Calculated properties

According to MS-B86bl, B11 AuTi (100) (thickness t = 8.3 Å) (remark: doubtful: it includes the strain energy of another functional's geometry) has a surface energy σ of 1.98 J/m^2. According to PET-MAD-S 1.6 (machine-learned potential), monoclinic ordered CdS₀.₇₅Te₀.₂₅ (010) in Cm, No. 8 (thickness t = 8.5 Å) has a surface energy σ of 0.30 J/m^2. According to HSE, the (010) surface of Sr2CeIrO6 in P21/c (8.8 Å film) (remark: doubtful: it includes the strain energy of another functional's geometry) has a surface energy σ of 1.15 J/m^2. According to PBEsol+SOC, tetragonal intermetallic PtNi₂ (001) in I4₁/amd, No. 141 (thickness t = 5.5 Å) has a surface energy σ of 2.28 J/m^2.